Computed values

- BiLaNa<sub>2</sub>TeS<sub>3</sub> [Pm], +0.5% uniaxial deformation along [001]: MACE-MPA-0+D3(BJ) (machine-learned potential) cell volume per atom 26 Å³ per atom
- SnRuNb<sub>6</sub> [Pm-3]: DFT-PBEsol cell volume per atom 17 Å³ per atom